First-principles data

compound  symmetry  system  theory  remark  result
nitrided SiO2 on the (0001) and (000-1) faces of 4H-SiC  -  O atom (bonded to 3 Si at 1.72 to 1.83 Å; 4.4 Å from the defect's centre; 3.5 Å into the amorphous SiO2 from the interface at the C face (000-1) of 4H-SiC) at an O vacancy (charge +2; 4.3 Å into the amorphous SiO2 from the interface at the C face (000-1) of 4H-SiC) in a stack  HSE06 ΔSCF  atoms' shifts narrowly missed their lab check; one small model of the interface; atoms move off their sites  core-level O 1s binding-energy shift (relative to the mean line inside the amorphous SiO2 without the defect) 3.29 eV
hexagonal La2O3  P-3m1  Y on La's site, charge 0, atom: O with 1 Y at 2.32 Å and 3 La at 2.35 Å, 2.3 Å from the defect  PBEsol ΔSCF on r²SCAN geometries  such values missed their lab check  core-level O 1s binding-energy shift (relative to the same site in the perfect crystal) 0.00 eV; core-level O 1s binding-energy shift (relative to the mean over O's sites in the perfect crystal) 0.13 eV
F-terminated m-HfO2(-111) (18.3 F nm⁻²)  -  O atom (bonded to H and O) of intact adsorbed H2O2, adsorption density 0.76 nm⁻²  HSE06 ΔSCF on r²SCAN+rVV10 geometries  not checked against measurements; the surface is metastable, as it has a lower form; a bond of the surface opens; less sure, as electrons probably drifted into a level that the hole pulls down  core-level O 1s binding-energy shift (relative to O bonded to H and O in gaseous H2O2) 0.70 eV
amorphous In-Ga-Zn-O (In:Ga:Zn = 2:1:2)  -  O atom (neighbours Zn at 2.05 Å (which has 4 O), In at 2.08 Å (4 O), In at 2.10 Å (6 O), In at 2.17 Å (5 O); 2.25 Å from the defect) at an O vacancy (charge +2; the missing O was bonded to 1 In and 3 Zn; nearest metals Zn at 1.9 Å, Zn at 2.4 Å, Zn at 2.4 Å, In at 2.6 Å and Zn at 3.1 Å)  r²SCAN ΔSCF  not checked against measurements; a learned potential made the glass; without the cell's charged background, about 0.2 eV higher per unit of positive charge  core-level O 1s binding-energy shift (relative to its element's mean in the defect-free film) 0.56 eV